Al9ZnMnMo (P-6m2, No. 187) by PBE -> net magnetic moment 0.11 μB per atom
V2Nd2O7 (Fd-3m, No. 227), +3% biaxial strain in the (001) plane, other dimensions held by PBEsol -> net magnetic moment 0.73 μB per atom
Fe2SeTe (P-6m2) by r2SCAN -> net magnetic moment 1.18 μB per atom
rutile vanadium dioxide (P4_2/mnm, No. 136), -0.8% biaxial strain in the (100) plane by PBEsol -> net magnetic moment 0.32 μB per atom
Ni3PdFe2Mn2 (Pmmm, No. 47), -1.5% uniaxial strain along [010] by AM05 -> net magnetic moment 1.81 μB per atom
Mo2VWO8 (Pmmm, No. 47) by r2SCAN -> net magnetic moment 0.23 μB per atom
AlFeBi2O6 (P4/mmm, No. 123), at 3 GPa by optB88-vdW (remark: doubtful) -> net magnetic moment 0.15 μB per atom
Bi2MnTe4, sheet, +0.8% biaxial strain in its plane by PBEsol -> net magnetic moment 0.71 μB per atom